According to r2SCAN, antipolar orthorhombic (Pbca) HfO2 with La on 6.25% of the cation sites and Ta on 6.25% of the cation sites (stress-free, one quasi-random Hf28La2Ta2O64 cell) (remark: not checked against measurements) has a pseudocubic short-axis length of 5.046 Å, a pseudocubic lattice parameter bpc, with apc ≤ bpc ≤ cpc of 5.098 Å and a longest pseudocubic axis of 5.249 Å.
According to LDA, tetragonal (P42/nmc) HfO2 with Zr on 75% of the cation sites, with the dopants filling adjacent cation planes in turn, normal to the polar phase's a axis (stress-free, Zr24Hf8O64 cell) has a pseudocubic short-axis length of 5.024 Å, a pseudocubic lattice parameter bpc, with apc ≤ bpc ≤ cpc of 5.024 Å and a longest pseudocubic axis of 5.109 Å.
At the r2SCAN+rVV10 level, P42/nmc tetragonal Hf0.5Zr0.5O2, Y on 18.8% of cation sites, compensating O vacancies on 4.69% of O sites (fully relaxed Hf13Zr13Y6O61 supercell, one special quasi-random structure) (remark: the tetragonal cell is distorted, and is tetragonal only on average; nearer to cubic than to tetragonal) shows a pseudocubic short-axis length of 5.125 Å, a pseudocubic lattice parameter bpc, with apc ≤ bpc ≤ cpc of 5.135 Å and a longest pseudocubic axis of 5.136 Å.
At the PBEsol level, antipolar orthorhombic (Pbca) Hf0.5Zr0.5O2 with Ce on 6.25% of the cation sites (clamped to the polar phase's (001) plane at +2% biaxial strain, in its own lowest orientation, one quasi-random Hf15Zr15Ce2O64 cell) (remark: not checked against measurements) shows a pseudocubic short-axis length of 4.955 Å, a pseudocubic lattice parameter bpc, with apc ≤ bpc ≤ cpc of 5.162 Å and a longest pseudocubic axis of 5.366 Å.
At the r2SCAN level, the antipolar Pbca phase of Hf0.75Zr0.25O2 with uncompensated oxygen vacancies at 4.69% of the oxygen sites (fully relaxed Hf24Zr8O61 supercell, one special quasi-random structure) (remark: not checked against measurements) shows a pseudocubic short-axis length of 5.016 Å, a pseudocubic lattice parameter bpc, with apc ≤ bpc ≤ cpc of 5.051 Å and a longest pseudocubic axis of 5.235 Å.
At the HSE06 level, (La,Ti):HfO2, tetragonal P42/nmc, 12.5% La plus 6.25% Ti cation-site substitution with compensating vacancies on 3.12% of O sites (fully relaxed Hf26La4Ti2O62 supercell, one special quasi-random structure) (remark: not checked against measurements; the tetragonal cell is distorted, and is tetragonal only on average) shows a pseudocubic short-axis length of 5.155 Å, a pseudocubic lattice parameter bpc, with apc ≤ bpc ≤ cpc of 5.157 Å and a longest pseudocubic axis of 5.184 Å.
According to PBEsol, P42/nmc tetragonal Hf0.5Zr0.5O2, Al on 12.5% of cation sites, compensating O vacancies on 3.12% of O sites (in-plane lattice fixed to the polar phase's (001) plane at +2% biaxial strain, most stable orientation of this phase, one Hf14Zr14Al4O62 special quasirandom structure) (remark: not checked against measurements; the tetragonal cell is distorted, and is tetragonal only on average) has a pseudocubic short-axis length of 4.993 Å, a pseudocubic lattice parameter bpc, with apc ≤ bpc ≤ cpc of 5.095 Å and a longest pseudocubic axis of 5.322 Å.
According to r2SCAN+rVV10, monoclinic (P21/c) HfO2 with Ca on 3.12% of the cation sites and compensating vacancies on 1.56% of the O sites (clamped to the polar phase's (111) plane at +3% biaxial strain, in its own lowest orientation, one quasi-random Hf31CaO63 cell) (remark: not checked against measurements) has a pseudocubic short-axis length of 4.968 Å, a pseudocubic lattice parameter bpc, with apc ≤ bpc ≤ cpc of 5.136 Å and a longest pseudocubic axis of 5.325 Å.
At the LDA level, tetragonal (P42/nmc) HfO2 with La on 6.25% of the cation sites, Gd on 6.25% of the cation sites and compensating vacancies on 3.12% of the O sites (stress-free, one quasi-random Hf28La2Gd2O62 cell) (remark: not checked against measurements; the tetragonal cell is distorted, and is tetragonal only on average) shows a pseudocubic short-axis length of 5.065 Å, a pseudocubic lattice parameter bpc, with apc ≤ bpc ≤ cpc of 5.069 Å and a longest pseudocubic axis of 5.126 Å.
At the r2SCAN+rVV10 level, (Y, Nb)-codoped t-Hf0.5Zr0.5O2 (P42/nmc) with dopants on 12.5% and 12.5% of cation sites, respectively (fully relaxed Hf12Zr12Y4Nb4O64 supercell, one special quasi-random structure) (remark: not checked against measurements) shows a pseudocubic short-axis length of 5.095 Å, a pseudocubic lattice parameter bpc, with apc ≤ bpc ≤ cpc of 5.108 Å and a longest pseudocubic axis of 5.188 Å.
According to LDA, tetragonal (P42/nmc) Hf0.5Zr0.5O2 with La on 6.25% of the cation sites, Y on 6.25% of the cation sites and compensating vacancies on 3.12% of the O sites (stress-free, one quasi-random Hf14Zr14La2Y2O62 cell) (remark: not checked against measurements) has a pseudocubic short-axis length of 5.079 Å, a pseudocubic lattice parameter bpc, with apc ≤ bpc ≤ cpc of 5.080 Å and a longest pseudocubic axis of 5.099 Å.
According to HSE06, monoclinic (P21/c) ZrO2 where Y and Ti occupy 6.25% and 3.12% of the cation sites and compensating vacancies occupy 1.56% of the O sites (fully relaxed Zr29Y2TiO63 supercell, one special quasi-random structure) (remark: not checked against measurements) has a pseudocubic short-axis length of 5.173 Å, a pseudocubic lattice parameter bpc, with apc ≤ bpc ≤ cpc of 5.202 Å and a longest pseudocubic axis of 5.326 Å.
According to LDA, antipolar orthorhombic (Pbca) ZrO2 with Si on 3.12% of the cation sites (stress-free, one quasi-random Zr31SiO64 cell) (remark: not checked against measurements) has a pseudocubic short-axis length of 4.976 Å, a pseudocubic lattice parameter bpc, with apc ≤ bpc ≤ cpc of 5.028 Å and a longest pseudocubic axis of 5.194 Å.
According to r2SCAN+rVV10, ZrO2:Ca (Pca2₁, 3.12% cation-site substitution, 1.56% of O sites vacant for charge balance) (in-plane lattice fixed to the polar phase's (111) plane at -3% biaxial strain, most stable orientation of this phase, one Zr31CaO63 special quasirandom structure) (remark: not checked against measurements) has a pseudocubic short-axis length of 5.029 Å, a pseudocubic lattice parameter bpc, with apc ≤ bpc ≤ cpc of 5.049 Å and a longest pseudocubic axis of 5.207 Å.
According to r2SCAN, P42/nmc Hf0.5Zr0.5O2 containing 6.25 cation% W and compensating cation vacancies on 3.12% of the cation sites (fully relaxed Zr15Hf14W2O64 supercell, one special quasi-random structure) (remark: not checked against measurements; the tetragonal cell is distorted, and is tetragonal only on average) has a pseudocubic short-axis length of 5.082 Å, a pseudocubic lattice parameter bpc, with apc ≤ bpc ≤ cpc of 5.089 Å and a longest pseudocubic axis of 5.242 Å.
At the LDA level, the tetragonal polymorph of ZrO2 (P42/nmc) (εxx = εyy = +3% referred to the polar phase's (011) plane, this phase's own lowest-energy orientation) (remark: not checked against measurements; the tetragonal cell is distorted, and is tetragonal only on average) shows a pseudocubic short-axis length of 5.028 Å, a pseudocubic lattice parameter bpc, with apc ≤ bpc ≤ cpc of 5.029 Å and a longest pseudocubic axis of 5.370 Å.